Calculated properties

| crystal | symmetry | observed | theory | refractive index | birefringence Δn |
|---|---|---|---|---|---|
| tetragonal Sr₁₇LaCoTi₆Ge₂O₃₆ | I4mm | - | r2SCAN, of the electrons alone, at long wavelengths | 2.140 | 0.095 |
| tetragonal LiTiNbO₅ | I4/m | - | r2SCAN, of the electrons alone, at long wavelengths | 2.181 | 0.101 |
| Rh2WO6 | P42/mnm | - | r2SCAN+U, of the electrons alone, at long wavelengths | 3.231 | 0.196 |
| ReAlSi | I4mm | - | r2SCAN, of the electrons alone, at long wavelengths | 4.079 | 0.153 |
| orthorhombic strontium cyanamide | Pnnm | - | r2SCAN, of the electrons alone, at long wavelengths | 1.744 | 0.295 |
| orthorhombic NaCaBr₃Cl₂ | Pnma | - | r2SCAN, of the electrons alone, at long wavelengths | 1.992 | 1.123 |
| trigonal Pb₄La₄Ti₇O₂₄ | P3 | - | r2SCANh, of the electrons alone, at long wavelengths | 2.429 | 0.137 |
| trirutile Ta₂VO₆ | - | - | HSE06, on the structure from r2SCAN, of the electrons alone, at long wavelengths | 2.414 | 0.259 |
| Li5Al10Nb3V2N20 | P21 | - | r2SCAN, of the electrons alone, at long wavelengths | 2.353 | 0.187 |
| monoclinic CuTa₃O₈ | P2₁/c | - | r2SCANh, of the electrons alone, at long wavelengths | 2.367 | 0.117 |
| FeV3O8 | Amm2 | - | HSE06, on the structure from r2SCAN+U, of the electrons alone, at long wavelengths | 2.527 | 0.259 |
| hexagonal KRuO₃ | P6₃/mmc | - | HSE06, on the structure from r2SCAN, of the electrons alone, at long wavelengths | 3.014 | 0.166 |
| triclinic copper titanate | P1̄ | - | HSE06, on the structure from r2SCAN+U, of the electrons alone, at long wavelengths | 2.282 | 0.279 |
| orthorhombic BiTiTaO₆ | Pna2₁ | - | r2SCANh, of the electrons alone, at long wavelengths | 2.402 | 0.058 |
| tetragonal Hf₂(CN₂)F₆ | P4/mbm | - | r2SCAN, of the electrons alone, at long wavelengths | 1.653 | 0.394 |
| tetragonal Ba₃SrNiO₅ | P4/nmm | - | HSE06, on the structure from r2SCAN+U, of the electrons alone, at long wavelengths | 1.950 | 0.003 |
| orthorhombic BaIn₂O₄ | Pna2₁ | - | r2SCANh, of the electrons alone, at long wavelengths | 1.881 | 0.050 |
| monoclinic Bi₂FeTa₃O₁₂ | Pc | - | HSE06, on the structure from r2SCAN+U, of the electrons alone, at long wavelengths | 2.316 | 0.086 |
| Hf2TiO6 | Pca21 | - | r2SCANh, of the electrons alone, at long wavelengths | 2.207 | 0.120 |
| Cu2SiF8 | C2/m | - | HSE06, on the structure from r2SCAN+U+rVV10, of the electrons alone, at long wavelengths | 1.467 | 0.077 |
| orthorhombic cesium perrhenate | Cmc2₁ | - | PBE0, of the electrons alone, at long wavelengths | 1.527 | 0.010 |
| monoclinic ferric vanadate | C2/m | - | HSE06, on the structure from r2SCAN+U, of the electrons alone, at long wavelengths | 2.350 | 0.278 |
| orthorhombic Ca₂Ru₂O₇ | Ima2 | - | HSE06, on the structure from r2SCAN, of the electrons alone, at long wavelengths | 2.728 | 0.228 |
| monoclinic Na₂NiTiO₄ | P2/c | - | HSE06, on the structure from r2SCAN+U, of the electrons alone, at long wavelengths | 1.961 | 0.338 |
| columbite-type nickel metavanadate | - | - | HSE06, on the structure from r2SCAN+U, of the electrons alone, at long wavelengths | 2.506 | 0.181 |
| triclinic Ta₂Mo₂O₁₁ | P1̄ | - | HSEsol, of the electrons alone, at long wavelengths | 2.142 | 0.193 |
| monoclinic GeSiB₂As₄O₁₃ | P2₁ | - | HSE06, of the electrons alone, at long wavelengths | 1.585 | 0.139 |
| monoclinic trititanium pentoxide | Cc | Ti3O5 (C2/m): refractive index = 2.19 (at 589 nm, least principal value) | HSE06, on the structure from r2SCAN+U, of the electrons alone, at long wavelengths | 2.452 | 0.281 |
| orthorhombic CaCu₂O₃ | Pmmn | - | HSE06, on the structure from r2SCAN+U+rVV10, of the electrons alone, at long wavelengths | 2.179 | 0.599 |
| triclinic Ga₄Al₆BiSb₇As₂ | P1 | - | r2SCANh, of the electrons alone, at long wavelengths | 3.340 | 0.016 |
| Cs11BaYZr5As12 | P1 | - | r2SCAN, of the electrons alone, at long wavelengths | 2.452 | 0.765 |
| Ba2Hg(BO3)2 | Pbca | - | r2SCAN0, of the electrons alone, at long wavelengths | 1.654 | 0.126 |